| crystal | case | method | remark | result |
|---|---|---|---|---|
| clean W(110) | reaction Hf(NMe2)4 → Hf(NMe2)3* + NMe2* (Hf(NMe2)4 = tetrakis(dimethylamido)hafnium) at a full inhibitor layer of isopropanol (bound by iPrOH → C3H7O* + ½ H2; 4.0 per nm²), supercell area of 1.48 nm² | rev-vdW-DF2//r2SCAN+rVV10 | not checked against measurements | reaction energy from the separated reactants to the adsorbed products 1.70 eV |
| the gas-phase reaction SiH(CH3)3 → SiH(CH3)2 + CH3 | - | a collision-limit estimate on PBE0-D3(BJ) with Lindemann falloff | not checked against measurements | log10 of the upper limit to the rate constant in s⁻¹ at 300 °C in 100 Pa of N₂ -14.6 |